Calculated properties

(110) surface of silicon with every outermost atom terminated by a single hydrogen atom, etch step (*Si)(*SiH)2SiH + HF(g) + H2O(g) → (*Si)(*SiH)SiHF + *SiH2 + H2O(g) (HF breaking the Si-Si chain bond, with H2O as the proton's relay), in-plane cell area of 1.25 nm² / HSE06-D3(BJ)//r²SCAN+rVV10 with a CCSD(T) cluster correction (remark: not checked against measurements) / coadsorption energy E_coads of both reactant molecules (negative = bound): -0.57 eV / E_rxn (non-interacting products minus non-interacting reactants): -0.19 eV / energy of reaction from infinitely separated reactants to surface-bound products prior to desorption: -0.36 eV / desorption energy of the gas-phase product: 0.17 eV
HCOOH adsorbed on fluorinated monoclinic HfO2(001), with 7.6 bridging F per nm², coverage 0.95 per nm², intact / HSE06-D3//r²SCAN+rVV10 (remark: not checked against measurements; one of several forms of this termination; the surface is metastable, as it has a lower form) / binding energy to the surface (negative if bound): -1.49 eV
RuCl2(CO)3 adsorbed on Ru(0001) precovered with 9.8 H per nm², 1.02 nm² cell / rev-vdW-DF2 (remark: this method missed its lab check on clean surfaces; an adsorbed state may be short-lived; it may split as it lands) / adsorption energy penalty vs. the clean surface (positive = weaker binding): 1.22 eV
isolated Rb⁰–Pd⁰ atom pair, Φ = V/VC, with VC the bare-nucleus Coulomb repulsion, lowest electronic state found / scalar-relativistic r²SCAN (remark: not checked against measurements) / V(r)/[Z₁Z₂e²/(4πε₀r)] at a separation of 2.2 Å: -8.8e-05 / V(r)/[Z₁Z₂e²/(4πε₀r)] at a separation of 2.4 Å: -0.000135
the reaction cyclo[C(CC)CHCHCHCHCH]* + O* → cyclo[C(CC)CCHCHCHCH]* + OH* on Mo(111) / rev-vdW-DF2 / transition-state C–H bond length for the bond being broken: 1.42 Å / forming H-O bond distance at the TS: 1.21 Å / TS imaginary mode frequency with a frozen slab (absolute value): 1297 1/cm / transition-state net Bader charge of the adsorbate: -2.63 e / ZPE difference between transition state and initial state: -0.14 eV
ZrO2 (polar orthorhombic Pca2₁) doped with Sm on 6.25% of the cation sublattice and charge-balanced by vacancies on 1.56% of O sites, stress-free, one SQS (Zr30Sm2O63), homogeneous switching, polar layers become spacers and spacers become polar / r²SCAN+rVV10 (remark: this method missed its lab check; real films switch at far lower fields) / ideal coercive field from the steepest point of the switching energy profile, forward: 7.8 MV/cm / Ec (intrinsic, max. path slope, backward): 4.6 MV/cm
one Ru adatom on free-standing monolayer 1T-PtSe2 with one Pt vacancy, at its adsorption site for approach from above / r²SCAN+rVV10 (remark: this method missed its lab check) / z (mid-plane of the sheet = 0): 2.35 Å
β-gallia, N_i defect, spin magnetic moments of 1 and 0 μB in charge states 0 and -1, respectively, metastable in charge state -1 / DD-r²SCAN (remark: such values missed their lab check) / ΔE_rel at q = 0, initial geometry q = -1: 1.42 eV / Huang–Rhys S of the final charge state 0 after a vertical transition at the geometry of charge state -1: 42 / effective harmonic phonon energy of the q = 0 potential energy curve in the 0/-1 configuration coordinate diagram: 29 meV / ΔE_rel at q = -1, initial geometry q = 0: 1.47 eV / Huang–Rhys S of the final charge state -1 after a vertical transition at the geometry of charge state 0: 38 / effective harmonic phonon energy of the q = -1 potential energy curve in the 0/-1 configuration coordinate diagram: 34 meV
isolated Ru adatom on Cu(111) / RPBE (remark: the same calculation in r2SCAN+rVV10 missed its lab check on metal adatoms) / adsorption energy relative to the free atom (negative = bound): -2.733 eV
clean TiN(100) surface, MoCl5 adsorbed on a full inhibitor layer of hexanethiol (bound by HexSH → C6H13S* + ½ H2; 5.6 per nm²), supercell area of 1.78 nm² / r²SCAN+rVV10 (remark: the adsorbed precursor is ionized, so this holds only at about one per cell) / shortest distance from the molecule's Mo to an inhibitor's H: 2.98 Å / precursor Mo height above the top non-hydrogen atom of the undisturbed layer: 3.2 Å / net Bader charge of the adsorbed molecule: -0.42 e
aqueous cleavage of the Si-N bond of Si(NH2)3-NHSiH3 (a cluster model of silicon nitride) by water (helped by acetic acid), plus 3 explicit H2O, etchant conc. 1 M, proceeding associatively / LC-ωPBE-D3(BJ)/SMD//B3LYP-D4 (remark: this method missed its lab check; ωB97M-V's Si-N barriers are far below those from measured etch rates) / largest free energy barrier at 25 °C measured from the reactants or any preceding minimum: 25.9 kJ/mol / per-bond log10 TST rate (rate in s⁻¹) for 1 M etchant at T = 25 °C: 8.3
clean alpha-Al2O3 (0001), ordered monolayer of the carboxylic acid C13H23F3O2 (R-COOH → RCOO* + H*, R = 12,12,12-trifluorododecyl, H* on a surface anion), packing density 3.41 molecules/nm², 2 per supercell / rev-vdW-DF2 (remark: this kind of calculation missed its lab check; such tilts were far too large) / average tail tilt angle from the surface normal: 52 deg